a C dangling bond (backed by three C, a C on a Si site of the top layer) with added S near the interface of SiO2 on the polar faces of 4H-SiC (model 4), 1.1 Å into the 4H-SiC from interface 1, the Si face, (0001), of 4H-SiC against SiO2 by HSE06 hybrid DFT (remark: one site in one model; the site was built around H, so may be tight; a lower structure may be missing; its depth differs with its charge; not checked against measurements) => binding energy of S relative to a free S atom (positive if bound), charge state 0 before and after binding 1.97 eV, binding energy of S relative to a free S atom (positive if bound), charge state -1 before and after binding 3.14 eV, BE w.r.t. free S atom (positive = bound, midgap E_F in 4H-SiC) 1.97 eV, sulfur binding energy referenced to the isolated atom in the n-type limit (Fermi energy at the CBM of 4H-SiC, positive if favorable) 2.92 eV